Crystal, Symmetry, System, Functional, "Largest single-atom E_kin excluding the struck atom, following a recoil of 39.1 eV [eV]", "Largest single-atom E_kin excluding the struck atom, following a recoil of 42.8 eV [eV]"
SiC, F-43m, "C PKA, bonded to 4 Si, 184-atom cell at 0 K, kicked along [0.32 -0.48 1], 26° from pointing at a bonded neighbour, on a line that passes 0.8 Å from the Si atom 1.7 Å ahead", r2SCAN molecular dynamics, 9.8, 10.5